DFT results

At the DFT (r2SCAN) level, orthorhombic Au2InSn(011) surface [Pmmn] (terminated by Sn over 2 Au) shows a surface energy γ of 0.8 J m⁻².
At the DFT (r2SCAN) level, orthorhombic TlFe2Se2(010) surface [Cmcm] (terminated by Tl over Se) shows a surface energy γ of 0.2 J m⁻².
According to DFT (r2SCAN), tetragonal SrFe2P2(001) surface [I4/mmm] (terminated by a half-occupied layer of Sr over P) has a surface energy γ of 0.8 J m⁻².
At the DFT (r2SCAN) level, orthorhombic LaIn2(101) surface [Imma] (terminated by 2 In over La) shows a surface energy γ of 1.0 J m⁻².
At the DFT (r2SCAN) level, trigonal Li3PrBi2(10-10) surface [P-3m1] (terminated by Li (out of LiBi) over Bi (out of LiBi) and LiPr) shows a surface energy γ of 0.7 J m⁻².
At the DFT (r2SCAN) level, rhombohedral Ag3CuO2(11-20) surface [R-3m] (terminated by a half-occupied layer of Ag over AgCuO2) shows a surface energy γ of 0.6 J m⁻².
At the DFT (r2SCAN) level, orthorhombic CaCuO2(111) surface [Cmmm] (terminated by a half-occupied layer of O over O and CaCu) shows a surface energy γ of 1.0 J m⁻².
According to r2SCAN+rVV10, the (001) surface of Al2BiAs [I-42d] (ending in half a plane of Al over BiAs) has a surface energy γ of 0.9 J m⁻².
According to DFT (r2SCAN), tetragonal Ba2CoAuN(110) surface [P4/mmm] (terminated by a half-occupied layer of Ba over CoAuN) has a surface energy γ of 0.7 J m⁻².
According to DFT (r2SCAN), tetragonal Fe3Co4Si(001) surface [I4/mmm] (terminated by a half-occupied layer of FeSi over 2 Co) has a surface energy γ of 2.9 J m⁻².
At the DFT (r2SCAN) level, orthorhombic Ca4MgS5(011) surface [Immm] (terminated by a half-occupied layer of Mg over S) shows a surface energy γ of 0.7 J m⁻².
At the DFT (r2SCAN) level, orthorhombic MnFeGa(101) surface [Pnma] (terminated by Ga over Mn) shows a surface energy γ of 1.7 J m⁻².
According to DFT (r2SCAN), the (010) surface of Y2Ir5B4 [Fmmm] (ending in half a plane of Y2Ir over 2 B) has a surface energy γ of 2.1 J m⁻².
According to DFT (r2SCAN), monoclinic GdBiO3(010) surface [Cm] (terminated by Gd over 2 O) has a surface energy γ of 0.9 J m⁻².
At the r2SCAN+rVV10 level, orthorhombic Y2Se2S(101) surface [Immm] (terminated by YSe over S) shows a surface energy γ of 0.9 J m⁻².
According to DFT (r2SCAN), orthorhombic Y3Si5(130) surface [Fdd2] (terminated by Si over Y6Si8) has a surface energy γ of 1.4 J m⁻².
At the r2SCAN+U level, the (100) surface of Nb9MoO25 [C2] (ending in O over Nb, O (out of NbO), half a plane of O, Nb (out of NbO), O, O and O) shows a surface energy γ of 0.9 J m⁻².
According to r2SCAN+rVV10, the (100) surface of SbTeSe [C2/m] (ending in Te over Se) has a surface energy γ of 0.3 J m⁻².
At the r2SCAN+U level, monoclinic InWO4(001) surface [P21/c] (terminated by O over O and InW) shows a surface energy γ of 1.2 J m⁻².
According to DFT (r2SCAN), the (100) surface of LiTbO2 [Pnma] (ending in O over Li) has a surface energy γ of 1.4 J m⁻².
At the r2SCAN+U level, rhombohedral LaFeO3(10-14) surface (terminated by O over LaFeO) shows a surface energy γ of 1.1 J m⁻².
According to DFT (r2SCAN), the (110) surface of Ba3Zn5In2O11 [F-43m] (ending in ZnO2 (out of Zn3InO6) over 2 Ba, O, Zn2InO4 (out of Zn3InO6) and Ba2Zn4In2O8) has a surface energy γ of 1.4 J m⁻².
According to DFT (r2SCAN), tetragonal Ti2VPd(101) surface [P4/mmm] (terminated by a half-occupied layer of V over Ti) has a surface energy γ of 2.2 J m⁻².
According to r2SCAN+rVV10, the (021) surface of LaYTe3 [Cmcm] (ending in half a plane of Y over Te) has a surface energy γ of 0.6 J m⁻².